Computed values

Formula  Symmetry  Case  Functional  Result
half-Heusler TaFeSb  -  -  PBE  lowest zone-center optical phonon frequency (negative if imaginary) 175.7 cm⁻¹; ⟨ε∞⟩ 21.43; directionally averaged long-wavelength refractive index 4.630; birefringence Δn (ne − no) 0.000
WMo  Cmmm  -4.5% (001) biaxial strain, out-of-plane dimension fixed  PET-OMat-S (machine-learned potential)  lowest zone-center optical phonon frequency (negative if imaginary) 158.2 cm⁻¹
Co4TiGe  P-6m2  -  MACE-MPA-0 (machine-learned potential)  lowest zone-center optical phonon frequency (negative if imaginary) -129.4 cm⁻¹
GaS (gallium(II) sulfide)  -  sheet  PBEsol  lowest zone-center optical phonon frequency (negative if imaginary) 67.51 cm⁻¹